Calculated properties

Calculations on AlLuC (space group Cmcm) with DFT (r2SCAN) yield a net spin moment of 0.00 μ_B/atom.
Calculations on BiAlTe3 (space group P63mc) with r²SCAN+D4 yield an energy gain from the polar distortion of 129.3 meV per atom.
In the lab, Ti2GeC (P63/mmc) shows a bulk modulus of 211 GPa (298 K, compression). Calculations on MAX-phase Ti2GeC with PBEsol, Reuss's bound at 300 K yield a B_R (300 K, PBEsol) of 161 GPa.
With DFT (r2SCAN), we obtain for RbSnAs (space group P63mc) a density of 4.58 g cm⁻³, an energy relative to competing phases of -23 meV per atom and a cohesive energy E_c of 2.77 eV atom⁻¹.
Calculations on RaPoO3 (space group R3m) with r²SCAN+rVV10 yield a net spin moment of 0.00 μ_B/atom.
With hybrid DFT (HSE06), we obtain for ReLiN2 (space group R3m) a computed VBM–CBM gap of 0.83 eV.
Calculations on Li2BiO3H (space group P21/m) with hybrid DFT (HSE06) yield a computed VBM–CBM gap of 1.95 eV.
With r²SCAN, of the electrons alone, at long wavelengths, we obtain for Pb3CaF8 (space group Pm-3m) a RI of 1.721 and a n_max − n_min of 0.000.
Calculations on RbB2F7 (space group P1) with r²SCAN, of the electrons alone, at long wavelengths yield a RI of 1.319 and a n_max − n_min of 0.013.
With DFT (r2SCAN), we obtain for HfHgTl2Se4 (space group C2/c) a CBM effective mass of 0.58 mₑ.
Calculations on GaZnLuO4 (space group P2/m) with DFT (r2SCAN) yield a computed smallest direct band-gap energy E_g,dir of 2.83 eV.
Calculations on Bi2PtK2 (space group Cmcm) with r²SCAN+rVV10, for the best-conducting or the mean polarisation yield an energy of the first plasmon for the polarisation of highest conductivity or averaged over polarisations of 10.21 eV.
With DFT (r2SCAN), we obtain for AlSiTe3 (space group R-3) a net spin moment of 0.00 μ_B/atom.
Calculations on Tl3Hg2TmNa2 (space group Cmcm) with DFT (r2SCAN) yield a V/N of 25.5 Å³/atom.
With r²SCAN+rVV10, we obtain for CdI2-type HfS2 a maximum eigenvalue of the hole effective-mass tensor of 2.61 mₑ, an energy separation between the highest and second-highest valence bands at the VBM k-point of 0.38 eV, a smallest splitting between the lowest and next conduction bands near the conduction band minimum of 2.72 eV, a minimum energy spacing between the highest and second-highest valence bands near the band edge of 0.09 eV and an average in-plane m_e* of 0.48 mₑ.
Calculations on Cs2PbB2O5 (space group C2) with DFT (r2SCAN) yield an optical dielectric constant of 2.92, a lowest zone-center optical phonon frequency of 51 1/cm and a highest phonon frequency at Γ with the non-analytical term correction of 1381 1/cm.
Calculations on AcN (space group P63mc) with r²SCAN, harmonic yield a r2SCAN frequency of the lowest optical mode at Γ (negative values denote imaginary frequencies) of 65 1/cm, a largest vibrational wavenumber at the Brillouin-zone centre (r2SCAN, LO shift omitted) of 391 1/cm, a lowest wavenumber of the cell-doubling phonons calculated with r2SCAN (negative if imaginary) of 44 1/cm, a wavenumber of the largest imaginary mode at the r²SCAN level (written as negative, 0 if absent) of 0 1/cm, a largest phonon wavenumber at the r2SCAN level of 495 1/cm and a centre of gravity of the r²SCAN vibrational density of states of 221 1/cm.
With hybrid DFT (HSE06), we obtain for RaPb2F6 (space group Immm) a computed smallest direct band-gap energy E_g,dir of 6.23 eV.
With hybrid DFT (HSE06), we obtain for Hg2GeF6 (space group P-1) a computed VBM–CBM gap of 3.83 eV.
Calculations on Zr3Rb2Se5 (space group P-3m1) with r²SCAN+rVV10 yield a net spin moment of 0.00 μ_B/atom.
Calculations on ordered SrSn0.5Ge0.5O3 (space group I4/m) with DD-r²SCANH with spin-orbit coupling yield a computed VBM–CBM gap of 4.13 eV.
Calculations on Ga12P10Se2S (space group P21) with hybrid DFT (HSE06) yield an E_form of -0.56 eV atom⁻¹.
Calculations on Rh2TlIn (space group Fm-3m) with DFT (r2SCAN) yield a net spin moment of 0.00 μ_B/atom.
Calculations on Cu2Pt2Li (space group R-3m) with DFT (r2SCAN) yield an E_form of -0.31 eV atom⁻¹.